Th2C (thorium carbide) (space group #166); r²SCAN+D4; shear modulus μ: 26 GPa; Young's modulus: 68 GPa
kagome Sn2Fe3 (space group #166); r²SCAN; shear modulus μ: 42 GPa; Young's modulus: 109 GPa
HfNi3 intermetallic (space group #139); r²SCAN; shear modulus μ: 91 GPa; Young's modulus: 236 GPa
Zr5Ge3O16 (space group #82); r²SCAN; shear modulus μ: 79 GPa; Young's modulus: 211 GPa
Mn3Fe2Ge3 (manganese iron germanide) (space group #193); r²SCAN; shear modulus μ: 49 GPa; Young's modulus: 127 GPa
La2Pt2O7 (space group Fd-3m); PBEsol; shear modulus μ: 74 GPa; Young's modulus: 198 GPa
BeNiF6 (beryllium nickel fluoride) (space group #148); r²SCAN+rVV10; shear modulus μ: 66 GPa; Young's modulus: 157 GPa
Bi4Ni6O19 (bismuth nickel oxide) (space group #197); r²SCAN; shear modulus μ: 77 GPa; Young's modulus: 197 GPa
Cs4Bi2S (cesium bismuth sulfide) (space group #12); r²SCAN+rVV10; shear modulus μ: 9 GPa; Young's modulus: 22 GPa
AgRhS2 (space group R3m); r²SCAN+rVV10; shear modulus μ: 32 GPa; Young's modulus: 87 GPa
BaTbPt4 intermetallic (space group #216); r²SCAN; shear modulus μ: 46 GPa; Young's modulus: 126 GPa
Cd2Al3S6 (space group I-43m); r²SCAN+rVV10; shear modulus μ: 14 GPa; Young's modulus: 36 GPa
Cr3Si5B (space group #63); PBEsol; shear modulus μ: 176 GPa; Young's modulus: 417 GPa
YLaSe2F2 (space group #166); r²SCAN+rVV10; shear modulus μ: 24 GPa; Young's modulus: 63 GPa
Mg6Ti2N (magnesium titanium nitride) (space group #164); r²SCAN; shear modulus μ: 44 GPa; Young's modulus: 107 GPa
Cd2ZnBeTe4 (cadmium zinc beryllium telluride) (space group #82); PBEsol; shear modulus μ: 21 GPa; Young's modulus: 55 GPa